Calculations on ordered Sb2Te1.5Se1.5 in Cm, no. 8 with HSE06 with spin-orbit coupling yield a single-axis share of the spin texture at the conduction band minimum in HSE06 of 51 %, a HSE06 spin-splitting energy ΔE at the CBM of 188 meV, a HSE06+SOC band gap of 0.08 eV, a proportion of spin along one axis at the top of the valence band (HSE06 functional) of 55 %, a HSE06 spin splitting at the valence band maximum of 115 meV and a Rashba parameter at the conduction band minimum (HSE06) of 3.14 eV Å. Experiment gives Sb2Te1.5Se1.5 (alloy) an optical gap of 0.09 eV (optical properties). Calculations on BaMn2Ge2O7 in Cmcm, no. 63 with r2SCAN yield a largest site-resolved magnetic moment of 3.99 μ_B, a μ_0M_s of 0.00 T and an energy of the lowest non-ferromagnetic order relative to the ferromagnetic state of -53 meV per magnetic atom. With r2SCAN+rVV10, we obtain for K5Ti3O6F5 in P21/m, no. 11 a frequency of the lowest Γ-point optical mode of 37 1/cm and a highest zone-centre phonon wavenumber with the longitudinal-optical (LO) correction of 911 1/cm. Calculations on L12 NbZn3 with r2SCAN yield a theoretical density of 8.08 g/cm3, a decomposition energy (negative if stable) of -25 meV per atom, a cohesive energy per atom of 2.91 eV atom⁻¹ and a density of states at the Fermi energy of 0.32 per eV per atom. Calculations on BaAuSn3 in I4mm, no. 107 with r2SCAN yield a phonon-limited resistivity at room temperature along the most conductive direction (r2SCAN) of 14.71 μΩ cm. With HSE06, we obtain for TaOF3 in Cmcm a calculated direct band gap of 5.99 eV, a calculated Eg (with SOC) of 5.96 eV, a theoretical density of 4.82 g/cm3 and a decomposition energy (negative if stable) of 36 meV per atom. With PBEsol, at 300 K with vibrations, we obtain for YB2C in Pmma, no. 51 a finite-temperature volume V at room temperature (DFT-PBEsol, vibrations included) of 11.05 Å3/atom. Calculations on Ca2VN3 in C2/c with r2SCAN yield a theoretical density of 3.43 g/cm3, a decomposition energy (negative if stable) of -144 meV per atom and a cohesive energy per atom of 5.28 eV atom⁻¹. Calculations on NbOsSb in F-43m, no. 216 with PET-OMAD yield a thermal pressure coefficient at room temperature from a machine-learning potential of 3.39 MPa/K. With HSE06, we obtain for Ba3B2N4 in Pnna a calculated VBM–CBM gap of 2.08 eV. Calculations on Ba4Pt3Si in Amm2, no. 38 with anisotropic Eliashberg theory in r2SCAN yield an anisotropic Eliashberg Tc (r2SCAN) of 0.9 K. With evGW0, we obtain for LiBiS2 in C2/m, no. 12 a calculated VBM–CBM gap of 1.45 eV.